{"formula": "the gas-phase dissociative ionization e⁻ + Sn(nBu)Cl2 → Sn(nBu)Cl⁺ + Cl + 2 e⁻", "xc": "r2SCAN-D4//ωB97X-D3(BJ)", "remark": "not checked against measurements", "thermochemical threshold at 0 K [eV]": 10.45}
{"formula": "germanium", "case": "substitutional Ni dopant (Ni_Ge), total magnetic moment 1 μB for q = -1 and 2 μB for q = -2", "xc": "HSE06 + one-dimensional multiphonon theory", "remark": "the spin is unsure; from an extrapolated curve; other routes probably dominate; such values missed their lab check badly, and real capture can be far faster", "σp (direct multiphonon, 300 K, q = -2) [cm²]": 7.8e-19, "σp (direct multiphonon, 150 K, q = -2) [cm²]": 9.1e-23, "σp (direct multiphonon, 450 K, q = -2) [cm²]": 4.8e-17, "hole capture coefficient Cp at 300 K by direct multiphonon capture, initial charge state -2 [cm³/s]": 1.5e-11, "activation energy of the hole capture cross section near 300 K for charge state -2 [eV]": 0.30}
{"formula": "monoclinic HfO2", "sg": "P21/c", "case": "P on Hf's site, charge -1, P relaxed off the site, no free-carrier scattering, 1e20 defects/cm³, averaged over directions", "xc": "PBEsol (partly with r2SCAN force constants) + T-matrix and Boltzmann transport", "remark": "the same calculation in r2SCAN missed its lab check on dopants that give free carriers; the defect's scattering is probably a little low; the host's anharmonic force constants fit less well than usual", "κL reduction at 300 K [%]": 16, "defect contribution to the thermal resistivity at 300 K [m K/kW]": 14}
{"formula": "Mo substituting for Si at the coincidence interface of tetragonal MoSi2(110) with N-terminated WC-type TaN(0001)", "case": "TaN strained 2.8% and 2.5% to fit a 4:9 surface-cell match at 0.1°, antisite density one per 0.71 nm²", "xc": "DFT-PBEsol", "remark": "not checked against measurements; an idealized interface, with no sites tried inside the TaN", "ΔE_seg for the lowest-energy segregation site, bulk MoSi2 substitutional reference (negative = attractive) [eV]": -3.45}
{"formula": "SF4 adsorbed on amorphous Al2O3 with 7.2 OH per nm²", "case": "coverage 0.90 per nm², reacted: split into SOF2 (with O from the surface, unbound), HF (with H from the surface, unbound) and F (on Al), 2 S-F bonds opened", "xc": "RPBE-D3//r2SCAN+rVV10", "remark": "not checked against measurements; one small patch, and a learned potential made the glass; the surface is metastable, as it has a lower form; other products may be lower", "E_ads for reactive adsorption from the gas phase (negative if exothermic) [eV]": -2.82}
{"formula": "h-BN-like GaN with 8.33% Lu substitution on the cation sublattice, layers constrained to be planar", "case": "fully relaxed, single Ga44Lu4N48 SQS", "xc": "r2SCAN+rVV10", "remark": "not checked against measurements", "energy difference from the wurtzite phase, E − E_wurtzite [meV per formula unit]": 415.9}
{"formula": "decomposition step of surface-bound cyclic CH2CH2CH2CHCH to cyclic CH2CH2CHCHCH plus adsorbed H on Ni(111)", "xc": "harmonic transition-state theory on RPBE//rev-vdW-DF2", "log10 of the reverse rate constant in s⁻¹ at 300 °C, per site at unit coverages": 8.4, "base-10 logarithm of the reactive sticking coefficient at 300 °C": -9.9}
{"formula": "H-covered 4H-SiC(000-1) with bilayer steps", "case": "reaction H* + H* → H2(g) (recombinative desorption) at an atom of a step's edge and a top atom bonded to it (Si-H and C-H), 2.62 nm² cell", "xc": "r2SCAN+rVV10", "transition-state interatomic distance of the H–H bond made in the reaction [angstrom]": 0.93, "d(Si–H) at the TS (bond cleaved) [angstrom]": 1.77, "d(C–H) at the TS (bond cleaved) [angstrom]": 1.73, "minimum possible magnitude of the imaginary frequency at the saddle point [1/cm]": 1024}
{"formula": "clean a-InGaZnO4", "case": "etch step *In + *OH + HCl(g) → *In-Cl + H2O(g) (HCl turning OH into H2O, with its Cl going to In; once the site has reacted with 1 HCl), simulation cell with a 1.16 nm² cross-section parallel to the surface", "xc": "RPBE//r2SCAN+rVV10", "remark": "not checked against measurements; one patch of a glass that a learned potential made; the reference surface relaxed to a lower form", "pre-reaction adsorption energy, negative for a bound state [eV]": -0.17}
{"formula": "CaAu4Cd2", "sg": "I4/mmm, tetragonal", "case": "r2SCAN lattice parameters and atomic positions", "xc": "LAK + Boltzmann transport with a constant mean free path", "remark": "the same calculation in r2SCAN missed its lab check", "single-band carrier concentration at 295 K from the absolute value of the mean RH [×10²² cm⁻³]": 12.0, "μ_Hall/ℓ (T = 295 K, MFP ℓ in nm) [cm² V⁻¹ s⁻¹]": 0.325}
{"formula": "gaseous Mo(CO)2(NH3)⁻", "case": "doublet, anion of: amminedicarbonylmolybdenum", "xc": "B2GP-PLYP-D3(BJ)//ωB97X-D3(BJ)", "ΔE_elec (quartet − doublet) [eV]": 0.43}
{"formula": "amorphous GeO2", "case": "reaction Ge-O + HF → Ge-F + H-O of one molecule with one Ge-O bond, at one 1.77 Å bond picked for a low product, with the attacked Ge bonded to 4 O, and the leaving O to 2 Ge at an angle of 114° to the bond, at the transition state", "xc": "r2SCAN+rVV10", "remark": "a learned potential made the glass", "imaginary vibrational frequency with the remaining glass atoms frozen [1/cm]": 395, "interatomic distance from the attacked Ge center to the leaving-group O [angstrom]": 1.90, "distance between the attacked Ge and the F of the molecule [angstrom]": 2.08, "d(F_molecule–H_transferred) [angstrom]": 1.10, "d(O_leaving–H_transferred) [angstrom]": 1.29}
{"formula": "hydroxylated α-cristobalite SiO2(101) (single silanols, 4.9 OH/nm²)", "case": "Hf atom (in AlCl3HHfO2; bonded to O and 3 Cl, and to O of the surface) of the adsorbed product of the step Al-O-H* + HfCl4 → Al-O-HfCl3* + HCl (earlier: AlMe3 monomer binds at O-H and loses Me as CH4, then H2O replaces the grafted group's Me with OH, releasing CH4 (twice)), adsorbate coverage of 0.61 per nm²", "xc": "HSE06 ΔSCF on r2SCAN+rVV10 geometries", "remark": "not checked against measurements; the product may have lower forms; less sure for a transition metal in a compound", "hafnium 4f7/2 core-electron binding energy shift (ΔCEBE) from Hf bonded to 4 Cl in gaseous HfCl4 [eV]": -1.37}
{"formula": "Li adatom on free-standing graphene with a H-passivated six-atom pore (one ring missing), one H on each of the 6 rim atoms", "xc": "r2SCAN+rVV10", "remark": "not checked against measurements", "cross-layer diffusion barrier starting at the landing site [eV]": 1.21}
{"formula": "Be-doped rock-salt MgO (1 Be replacing Mg in 16 formula units)", "case": "R3m, stress-free, axes apc ≤ bpc ≤ cpc", "xc": "DFT (LDA)", "remark": "not checked against measurements", "length of lattice vector a [angstrom]": 4.146, "unit-cell dimension b [angstrom]": 4.146, "unit cell parameter c [angstrom]": 4.146, "V/f.u. [Å3]": 17.82, "maximum lattice angle deviation from 90° [degrees]": 0.2}
{"formula": "N/Mo(110) with 14.3 N atoms nm⁻² adsorbed on the originally clean surface", "case": "removal of one surface atom as Mo(g), simulation cell with a 0.84 nm² cross-section parallel to the surface", "xc": "RPBE//r2SCAN+rVV10", "remark": "not checked against measurements; a rebuilt layer, which a real surface needn't reach; an upper bound", "removal energy at the easiest site found, with any ligands taken from the surface [eV]": 5.84}
{"formula": "an isolated pair of neutral V and Ir atoms", "case": "lowest electronic state found, relative to the separate atoms", "xc": "scalar-relativistic LDA", "remark": "not checked against measurements; lacks spin-orbit coupling, which matters here", "interatomic potential at 1 Å [eV]": 128.9, "interatomic potential at 1.1 Å [eV]": 74.50, "interatomic potential at 1.2 Å [eV]": 41.27, "interatomic potential at 1.3 Å [eV]": 20.82, "interatomic potential at 1.4 Å [eV]": 8.499, "interatomic potential at 1.5 Å [eV]": 1.240}
{"formula": "NiSi2", "sg": "Fm-3m", "case": "Sb on Ni's site", "xc": "RPBE", "remark": "not checked against measurements", "principal value of the isotropic elastic dipole tensor, P (positive = expansive) [eV]": 24.5}
{"formula": "diamond (carbon)", "case": "H interstitial (H_i), charge -1, D3d symmetry, local vibrational mode: the highest of 2", "xc": "DFT-r2SCAN", "remark": "rough, as the stretch pulls hard on its neighbours", "harmonic frequency [1/cm]": 2423, "harmonic frequency with the defect's H replaced by D [1/cm]": 1749}
{"formula": "beta-silicon nitride", "case": "C interstitial (C_i), charge -1, spin 1/2, about Cs symmetry, nucleus: C with 1 N at 1.47 Å and 3 Si at 1.84 to 1.85 Å, part of the defect, 1.47 Å from the atom with the most spin", "xc": "DD-PBE0 on HSE06 geometries", "isotropic ¹³C hyperfine coupling constant [MHz]": -19.7, "anisotropic ¹³C HFC A_aniso (A∥ = A_iso + 2A_aniso) [MHz]": -2.60, "N↑ − N↓ in the atom's Voronoi cell [electrons]": 0.028}
{"formula": "one iron atom on an unsupported, defect-free monolayer of GaSe", "case": "at its adsorption site", "xc": "r2SCAN+rVV10", "Bader charge of Fe [e]": 0.40, "Hirshfeld-partitioned spin magnetization on Fe [μ_B]": 3.51, "total magnetization [μ_B]": 4, "shortest Fe-Se distance [angstrom]": 2.61}
{"formula": "bare W(110)", "case": "reaction Mo(NtBu)2(NMe2)2 → Mo(NtBu)2(NMe2)* + NMe2* (Mo(NtBu)2(NMe2)2 = bis(tert-butylimido)bis(dimethylamido)molybdenum) at a full inhibitor layer of butanethiol (bound by BuSH → C4H9* + S* + ½ H2; 2.7 per nm²), 1.48 nm² cell", "xc": "r2SCAN+rVV10", "remark": "not checked against measurements; an unconfirmed saddle; the inhibitors move aside, over an unknown barrier", "transition-state energy relative to the separated reactants [eV]": 0.90, "ETS − EIS, with the adsorbed state as initial state (IS) [eV]": 1.78, "inhibitor-induced shift in transition-state energy (inhibited minus uninhibited surface, each at its best site) [eV]": 6.34}
{"formula": "HBr adsorbed on bare hexagonal La2O3(0001)", "case": "coverage 0.83 per nm², reacted: split into Br (on La) and H (on O), 1 Br-H bond opened", "xc": "RPBE-D3//r2SCAN+rVV10", "remark": "not checked against measurements; other products may be lower", "E_ads for reactive adsorption from the gas phase (negative if exothermic) [eV]": -1.79}
{"formula": "gaseous V(NEtMe)", "case": "name: (ethylmethylamido)vanadium", "xc": "ωB97M-V//ωB97X-D3(BJ)", "remark": "the triplet is spin-contaminated, so the true gap may differ much", "relative electronic energy of the triplet (quintet = 0) [eV]": 0.34}